Computed values

Compound  Case  Functional  Remark  Stretching force constant between Cl and Ga (the 2 nearest Ga among the neighbors of Cl and of its starting site) [eV/Å²]  Stretching force constant between Cl and Ga (the 3rd to 4th nearest Ga among the neighbors of Cl and of its starting site) [eV/Å²]
gallium phosphide  Cl atom occupying a P lattice site (Cl_P), neutral, Cl relaxed off the site  HSE06  rough, as an atom is too loosely held to be harmonic  2.5  1.0